crystal	symmetry	system	theory	remark	result	experiment
Ni3AgIn4	Im-3m, no. 229	+0.75% [001]/[110] shear strain	r²SCAN	-	near-Fermi-level density of states (DOS, window half-width ≈ 0.2 eV) 0.364 states/eV per atom; ΔE vs. the undeformed cell 0.134 meV/atom; σ_shear 0.364 GPa	-
PbCd3SeTe3	R3m, no. 160	-	LAK	-	direction-averaged hole mass mh (harmonic mean) 1.653 mₑ	-
SrLaRu2Ge2	P4mm, no. 99	-	HSE06	-	formation energy -0.68 eV atom⁻¹	-
C4H3F2N	Pbca	at 3 GPa	HSE06+D3(BJ)	-	calculated smallest valence-to-conduction band gap at the same k-point 4.491 eV	-
PdCu5Sn2	Pmm2, no. 25	-	PBEsol	-	near-Fermi-level density of states (DOS, window half-width ≈ 0.2 eV) 0.304 states/eV per atom	-
BiNS2F6	Cmmm, no. 65	+2.25% [100]/[010] shear strain	HSE06+D3	-	calculated energy gap 3.06 eV	-
Y5AgSe8	I-4, no. 82	-	SCAN0	-	cell volume per atom 23.4 Å³/atom	-
AlB4P5	Imm2, no. 44	-	HSE06	-	calculated smallest valence-to-conduction band gap at the same k-point 1.180 eV	-
IF5	Cmc2_1, no. 36	-	CAM-B3LYP	-	calculated smallest valence-to-conduction band gap at the same k-point 9.727 eV	-
La4RuAg3	Pmm2, no. 25	-	PBEsol	-	cell volume per atom 26.2 Å³/atom	-
CrGeO4	P-42_1m, no. 113	-	TASK	-	magnetic moment 0.33 μB per atom	-
SiTe	Cmc21	started as Cmc21	LDA	-	calculated energy gap 0.41 eV	SiTe (amorphous): optical gap = 1.24 eV (mobility edge to mobility edge transition, pump-probe reflectivity)
Na4AlGa3O8	P1, no. 1	-	PBEsol	doubtful	direction-averaged hole mass mh (harmonic mean) 4.039 mₑ	-
MgMnCoPt	P-42m, no. 111	-	AM05	-	magnetic moment 1.13 μB per atom	-
Nb7Sn	I4/mmm, no. 139	(110)-plane biaxial strain: +1.2%	MACE-MPA-0 (machine-learned potential)	-	cell volume per atom 18.7 Å³/atom	-
WNi8	I4/mmm	+1.2% uniaxial strain along [100]	r²SCAN	-	cell volume per atom 11.0 Å³/atom	-